WC gives FePb [P6/mmm, no. 191] (parallel spin alignment) a N(E) within ~0.2 eV of E_F of 0.697 states/eV per atom, a spin polarisation in the vicinity of the Fermi level of -28.73 % and a largest on-site spin moment of 2.490 Bohr magnetons. GW (G0W0@HSE06) gives C₁₀H₁₀Br₄N₂Pt [C2/m, no. 12] (same cell size and shape as C₁₀H₁₀Cl₄N₂Pt) a theoretical minimum direct band gap of 2.995 eV. HSE06 predicts that Cs₂SiF₂Br₂Cl₂ [Fmmm, no. 69] has an E_f of -2.10 eV/atom. r2SCAN gives CsICl₆ [R3̄, no. 148] ((0001)-plane biaxial strain: -4.5%, cell clamped out of plane) a theoretical minimum direct band gap of 2.669 eV.